DFT results

- trigonal TaWMoP$_{3}$ (space group No. 156): SCAN density of states N(E) averaged over approximately E$_{F}$ ± 0.4 eV 0.397 states/eV per atom